Task: estimate the r2SCAN+D4 result for Bi$_{2}$S$_{7}$Se$_{5}$Y$_{6}$ in Pm, no. 6.
Answer: enthalpy of formation -1.83 eV per atom

Task: estimate the r2SCAN+D4 result for H$_{10}$O$_{3}$Si$_{3}$ in P1, no. 1.
Answer: enthalpy of formation -0.71 eV per atom